Calculated properties

| Formula | Symmetry | Method | Crystallographic density Dx [g/cm3] | Decomposition energy (negative if stable) [meV per atom] | E_coh [eV/atom] |
|---|---|---|---|---|---|
| LiTaTeO6 | P-31c, #163 | r²SCAN | 7.22 | -15 | 5.27 |